[GGA-PBE] Nb4AsP3 (space group Cm), +0.8% biaxial strain in the (100) plane: longest P bond length in the first coordination shell = 2.590 angstrom, εzz (z normal to the (100) plane) = -0.739 %
[r²SCAN] Ga₃AlN₂P₂ (space group Cm), under uniaxial strain of -1.6% in the [010] direction: longest P bond length in the first coordination shell = 2.344 angstrom, mean strain normal to the load axis = 0.384 %
[r²SCAN] Ga₂Al₂N₂AsP (space group P2), +0.5% (001) biaxial strain: longest P bond length in the first coordination shell = 2.317 angstrom, εzz (z normal to the (001) plane) = -0.451 %
[GGA-PBEsol] Al₃PAs₂ (space group Cmc2₁), under uniaxial strain of +1.5% in the [010] direction: longest P bond length in the first coordination shell = 2.385 angstrom, mean strain normal to the load axis = -0.380 %
[DFT-LDA] Ga₂PAs (space group Pm), +1.2% (010) biaxial strain: longest P bond length in the first coordination shell = 2.394 angstrom, εzz (z normal to the (010) plane) = -0.627 %
[GGA-PBE] Al2PAs (space group Cm), -0.8% biaxial strain in the (001) plane: longest P bond length in the first coordination shell = 2.403 angstrom, εzz (z normal to the (001) plane) = 0.413 %
[GGA-PBEsol] TaNbP₂ (space group Imm2), +3% (001) biaxial strain: longest P bond length in the first coordination shell = 2.571 angstrom, εzz (z normal to the (001) plane) = -2.647 %
[GGA-PBE] In₄GaAlP₆ (space group Pm), under uniaxial strain of +1.5% in the [100] direction: longest P bond length in the first coordination shell = 2.604 angstrom, mean strain normal to the load axis = -0.378 %